orthorhombic Mg<sub>2</sub>Ir<sub>2</sub>Al in Immm, (100)-oriented surface, 7.8 Å thick
functional: DFT-PBEsol
work function: 4.36 eV

hexagonal SrMgAl<sub>4</sub> in P6/mmm, (10-10)-oriented surface, 4.0 Å thick
functional: PET-OMat-S (machine-learned potential)
surface energy: 0.88 J/m2

monoclinic Y<sub>3</sub>Pd<sub>4</sub>Ga<sub>4</sub> in C2/m, Pb<sub>Ga</sub>, 1 out of 12
functional: DFT-r2SCAN
lattice constant a: 8.234 Å
lattice constant b: 14.30 Å
lattice constant c: 4.181 Å
mean distance from the doped site to its 10 nearest neighbours: 2.983 Å
change in volume per atom: 1.934 %

cubic YIn<sub>7</sub> in Fm-3m, Tl<sub>In</sub> (next to 10 In and 2 Y), 1 out of 28
functional: DFT-r2SCAN
substitution energy: 0.21 eV

RhCu<sub>5</sub>, (010) slab, approximately 7 Å thick, with Ag on the outermost Cu sites
functional: HSE12s
work function: 4.38 eV

Ti2NbSn in Ama2, (110) surface, 6.4 Å film
functional: DFT-r2SCAN
mean distance to the nearest neighbour: 2.692 Å
distance between the film's outermost nuclei: 5.049 Å
shortest distance between two atoms: 2.588 Å

tetragonal Mg<sub>4</sub>ScRh<sub>5</sub> in P4/mmm, (110)-oriented surface, 4.4 Å thick
functional: DFT-r2SCAN
density of states within about 0.2 eV of the Fermi level: 1.043 states/eV per atom

tetragonal ordered Sr<sub>2</sub>InAu<sub>3</sub>Sn<sub>0.5</sub>Ge<sub>3.5</sub> in I-42m
functional: DFT-HSE06
formation energy: -0.47 eV/atom